DFT results

crystal & space group & theory & result \\
\hline
SrZrN$_2$ & I-42d & DFT (r2SCAN) & electron mass (in the ab plane) 0.62 m_e; electron mass (along c) 0.46 m_e \\
Cs$_2$RbOF & Cmcm & r2SCAN+rVV10 & electron mass (along c) 0.38 m_e; electron mass (along a) 0.47 m_e; electron mass (along b) 0.49 m_e \\
Cs2RbCdH5 & I4/mcm & DFT (r2SCAN) & electron mass (in the ab plane) 0.54 m_e; electron mass (along c) 0.46 m_e \\
C18H12MnN2O4 & P-1 & r2SCAN+rVV10 & electron mass (at 4° from [101]) 2.9 m_e; electron mass (at 19° from [11−1]) 42 m_e \\
Ba$_2$GeTe$_5$ & Cm & r2SCAN+rVV10 & electron mass (along b) 0.26 m_e; electron mass (at 3° from the normal to the ab plane) 0.27 m_e; electron mass (at 3° from a) 0.81 m_e \\
C$_{16}$H$_{19}$OP & Pc & r2SCAN+rVV10 & electron mass (at 17° from [101]) 1.1 m_e; electron mass (at 20° from a) 3.5 m_e; electron mass (along b) 9.0 m_e \\
Zn$_4$MnS$_5$ & Cm & DFT (r2SCAN) & electron mass (at 7° from the normal to the ab plane) 0.59 m_e; electron mass (along b) 0.62 m_e; electron mass (at 7° from a) 0.70 m_e \\
CsNaP$_3$ & Fmmm & r2SCAN+rVV10 & electron mass (along a) 0.22 m_e; electron mass (along b) 0.77 m_e; electron mass (along c) 1.7 m_e \\
Li3BN2 & I41/amd & DFT (r2SCAN) & electron mass (in the ab plane) 1.1 m_e; electron mass (along c) 0.64 m_e \\
C$_{18}$H$_{18}$CuN$_8$O$_{16}$ & P-1 & r2SCAN+rVV10 & electron mass (along [01−1]) 8.5 m_e \\
LaAu$_2$O$_4$ & I4$_1$/a & DFT (r2SCAN) & electron mass (in the ab plane) 6.8 m_e; electron mass (along c) 5.8 m_e \\
Li2AgReCl8 & P2/m & r2SCAN+rVV10 & electron mass (along b) 0.34 m_e; electron mass (along [101]) 0.46 m_e \\